When a Ca3Y(101) slab (space group P4/nmm) (11.1 Å thick) is calculated with LDA, the work function is 2.9 eV.